Simulation summary

RhPdZnAl (P4mm) / PET-OMat-S (machine-learned potential) / lowest zone-center optical phonon frequency (negative if imaginary): 117.2 1/cm
HfZr2 (P6/mmm), -0.5% (0001) biaxial strain / HSE03 / mean atomic volume: 22.5 A^3/atom
BaCaMg2In2 (P-3m1) / HSE / K0: 31 GPa
MnIr3 (P4/mmm), +2.25% (110) biaxial strain / GGA-PBEsol (remark: not the ground state) / magnetic moment: 0.00 μ_B/atom
LuAl (Pm-3m) / SevenNet-l3i5 (machine-learned potential) / GH: 13.98 GPa / E_Hill: 39.23 GPa / elastic stiffness c11: 71.57 GPa / elastic stiffness c12: 65.70 GPa / elastic stiffness c44: 33.82 GPa / polycrystalline Poisson's ratio ν (Hill average): 0.403
CaMg2Sb2 (P-3m1), +3% biaxial strain parallel to (0001), zero out-of-plane strain / PET-OMat-S (machine-learned potential) / strain energy per atom: 15.95 meV per atom / mean in-plane stress σ∥ (positive = tensile): 2.749 GPa
AgCoPd2As2 (P-4m2) / GGA-PBEsol / magnetic moment: 0.17 μ_B/atom
Ti3S3Se2Te (R3) / AM05 / N(E) within ~0.2 eV of EF: 0.335 states/eV per atom
Cu4Sb (I4/m) / SOGGA / N(E) within ~0.2 eV of EF: 0.288 states/eV per atom
Ba2CaPbTe4 (P2/m) / r²SCAN+rVV10 / ΔEf: -1.63 eV atom⁻¹
RuNiZnGa (F-43m) / HISS / elastic stiffness c44: 119.3 GPa / polycrystalline Poisson's ratio ν (Hill average): 0.290 / longitudinal acoustic velocity (polycrystalline average): 5.849 km/s / speed of sound (shear waves, polycrystal): 3.180 km/s / Debye temperature derived from elastic moduli: 455.6 K
ZrTiN2O (C2/m) / r²SCAN (remark: without LO-TO splitting) / highest-frequency Γ mode without LO–TO splitting: 675 1/cm
MgGa2O3Se (P1) / r²SCAN / static εr: 8.2
germanium ditelluride (P2_1/c), pressure: 3 GPa / r²SCAN+D3(BJ) / mean atomic volume: 29.0 A^3/atom
L12 Ni3Co / r²SCAN / density: 9.194 g cm⁻³ / average nearest-neighbour interatomic distance: 2.467 Å / lattice parameter a: 3.488 Å / ⟨d⟩ from the Co site to its 12 NNs: 2.467 Å
Sc2InN3 (Pmmm) / HSE / ΔEf: -1.27 eV atom⁻¹
L12 VPt3, [001] axis strained uniaxially by -1.5% / CHGNet 0.3.0 (machine-learned potential) (remark: without LO-TO splitting) / highest-frequency Γ mode without LO–TO splitting: 147 1/cm
Zn4STe3 (P3m1) / LDA / mean atomic volume: 25.1 A^3/atom
Fr2CdH4 (I4/mmm) / HSE / effective mass of electrons: 0.31 m0
Cu3Au-type Ni3In / PBEsol+SOC / magnetic moment: 0.17 μ_B/atom
NaHClF (Pmn2_1) / r²SCAN / ⟨ε∞⟩: 2.146 / n∞ (orientational average): 1.465
Sn7Se2Te5 (C2/m) / GGA-PBEsol / ΔEf: -0.32 eV atom⁻¹
YRuIr (Imma), -1.5% (001) biaxial strain / PET-OMAD-S (machine-learned potential) / strain energy per atom: 5.816 meV per atom / mean in-plane stress σ∥ (positive = tensile): -3.639 GPa
AlBNP (Pmc2_1) / GGA-PBEsol (remark: without LO-TO splitting) / highest-frequency Γ mode without LO–TO splitting: 888 1/cm